formula, space group, method, result
Ta4Ir5In, Pmmm, r2SCAN meta-GGA, D(E_F) 0.67 per eV per atom
LaY2In3Te6, C2/m, r²SCAN with spin–orbit coupling, spin-splitting energy ΔE (VB) 0.00 meV; coefficient α of the SOC-induced valence-band spin splitting 0.00 eV Å; spin-splitting energy ΔE (CB) 0.00 meV; conduction-band spin-splitting coefficient α 0.00 eV Å
Y₃Mg₄Cu₄, "Immm, no. 71", r2SCAN meta-GGA, "ε″ (interband, 3 eV) 5.4; ε″ (interband, 5 eV) 5.3"
magnesium thioaluminate (MgAl₂S₄), "R-3m, no. 166", r²SCAN+rVV10 shifted to the HSE06 gap, zero-frequency electronic refractive index 2.17; clamped-ion dielectric permittivity ε(∞) 4.73; refractive index at 589 nm 2.25; double refraction at long wavelengths 0.054; birefringence at a wavelength of 589 nm 0.066; Abbe number V_d 23
ScMn₄Si₂, "Cmmm, no. 65", r2SCAN meta-GGA, worst-axis ρ_0λ 161 ×10⁻¹⁶ Ω m²
C₁₂H₁₈Cl₂N₂PdS, "P-1, no. 2", r²SCAN+rVV10 shifted to the HSE06 gap, energy at which direct absorption first reaches 1 per micrometre 3.63 eV; theoretical energy difference ΔE (absorption onset minus band gap) 0.11 eV; energy at which direct absorption first reaches 10 per micrometre 3.67 eV; α_dir(589 nm) 0.00 per μm; ideal solar conversion efficiency of a 0.5 micron thick PV cell without phonon-assisted absorption 0.8 %
KLa₂AgS₄, "Cmcm, no. 63", r²SCAN+rVV10, first-neighbor distance r(Ag–S) 2.53 Å; first-neighbor distance r(La–S) 2.88 Å; first-neighbor distance r(K–S) 3.17 Å
PaTiBr₆, "C2/m, no. 12", r²SCAN+U+rVV10, theoretical E_g 1.1 eV
Sr3(PO4)2, Cmce, r2SCAN meta-GGA, P 3p electron count per atom (filled states) 1.0; occupied P 3p band center relative to the valence band maximum -4.69 eV; O 2p electron count per atom (filled states) 5.1; occupied O 2p band center relative to the valence band maximum -2.40 eV
MnPdRhSe₄, "Cm, no. 8", r2SCAN meta-GGA, first-neighbor distance r(Rh–Se) 2.48 Å; first-neighbor distance r(Pd–Se) 2.52 Å; first-neighbor distance r(Mn–Se) 2.58 Å
K₂ZnGe₂O₆, "C222₁, no. 20", HSE06 hybrid DFT, theoretical direct gap E_g^dir 4.80 eV; theoretical E_g (with SOC) 4.80 eV
Pd₄Cu₃Ge₂, "C2/m, no. 12", r2SCAN meta-GGA, Ge 4p electron count per atom (filled states) 2.9; centre of gravity of the occupied Ge 4p states with respect to the Fermi energy -4.54 eV
La5Fe2Cu, I4/mcm, r2SCAN meta-GGA, average Bader volume per La atom 28.4 Å³; average Bader volume per Fe atom 23.9 Å³; average Bader volume per Cu atom 30.2 Å³
Li₂CaMnCl₆, "R3, no. 146", r²SCAN+U, Mn local moment 4.51 μB
CaYSe₂, "R-3m, no. 166", r²SCAN+rVV10, rigidity modulus 43.9 GPa; Young's modulus E 109 GPa; Poisson's ratio ν 0.24; crystallographic density D_x 4.88 g/cc; bulk modulus of elasticity 69.1 GPa; universal anisotropy factor A_U 1.1
Co₄Rh₅, "I4/mmm, no. 139", r2SCAN meta-GGA, unscreened Drude ħω_p 5.73 eV; minimum unscreened ħω_p over polarizations 5.46 eV; energy of the lowest plasmon mode 9.04 eV; plasmonic figure of merit −ε′/ε″ at 633 nm 0.73; total solar absorptance of an opaque surface 25 %; visible transmittance T_vis at a film thickness of 10 nm 15 %